DFT results

CaH2 (P42/mnm) by PBEsol+D3 → ΔE relative to Pnma 186.8 meV/atom
cubic ZrO2 by r2SCAN meta-GGA → ΔE relative to Pnma -32.73 meV/atom